Computed values

Formula, System, Functional, Remark, Transition level above valence band of β-Ga2O3 (0/-1) [eV]
interstitial H near the amorphous SiO2/β-Ga2O3(-201) interface, "depth of 5.9 Å in amorphous SiO2 from interface 2, 1 O neighbor(s) in charge state +1, 1 Si neighbor(s) in charge state -1", TASK, one site in one model; a metastable level in HSE06; includes a wider rearrangement of the stack; not converged with the cell's size; the same calculation in HSE06 missed its lab check, 1.12